Calculated properties

formula  case  functional  remark  transition level above valence band (0/-1) [eV]  transition level below conduction band (0/-1) [eV]  transition level above valence band (-1/-2) [eV]  transition level below conduction band (-1/-2) [eV]
rhombohedral Sb$_{2}$Te$_{3}$  Ga$_{\mathrm{Sb}}$  HSE  an unsure finite-size correction; spin-orbit coupling matters here, and is left out; a charge may not be stable; this method missed its lab check  0.12  0.32  0.12  0.31